First-principles data

Crystal & Space group & Case & Method & Remark & Result \\
\hline
rock-salt tin(II) selenide & Fm-3m, No. 225 & -3% axial strain in the [111] direction & PBEsol & without LO-TO splitting & top zone-centre optical mode 60 cm⁻¹ \\
HfTiS4 & C2/c, No. 15 & at the lattice parameters of HfZrS4 & r²SCAN+rVV10 & - & avg. NN distance rNN 2.484 Å; average Ti-site bond length (6 nearest neighbors) 2.473 Å \\
GeGaAsSe & P3m1 & on the lattice of GeGaAsS & HSE06+D3(BJ) & - & calculated minimum direct energy gap 1.468 eV \\
PdAlO2 & R-3m, No. 166 & - & PBEsol+DMFT & - & largest long-lived d-shell local moment in the paramagnetic state 0.066 μB; largest instantaneous d-shell magnetic moment 0.879 μB; quasi-particle mass in units of the bare band mass 1.232 \\
Rb4STe & R-3m, No. 166 & - & HSE06 & doubtful & orientationally averaged effective hole mass (harmonic average) 2.547 m₀ \\
LaIn & Cmcm & - & PBEsol & without LO-TO splitting & top zone-centre optical mode 152 cm⁻¹ \\
Mg3Hg2Te5 & R3m, No. 160 & - & HSEsol & - & calculated energy band gap 1.18 eV \\
WMo3S8 & P-6m2, No. 187 & strained +3.38% in shear between [1-100] and [0001] & GFN1-xTB (tight binding) & doubtful: it relaxed to a cell whose proportions differ from the given one's by over 8%; without LO-TO splitting & top zone-centre optical mode 443 cm⁻¹ \\
Cu5Ge & C2/m & - & r2SCAN & - & volume per atom 12.0 Å^3/atom \\
Nb2VMn & Fm-3m, No. 225 & - & LDA & without LO-TO splitting & top zone-centre optical mode 278 cm⁻¹ \\
TaNbPd2 & P4/mmm, No. 123 & - & PET-OMat-S (machine-learned potential) & - & volume per atom 16.4 Å^3/atom \\
trihafnium tetranitride & C2/m, No. 12 & -0.75% (001) biaxial strain & PET-OMat-S (machine-learned potential) & - & total energy per atom referenced to zero strain 1.841 meV/atom; direction-averaged in-plane stress σip (positive for tension) -2.985 GPa \\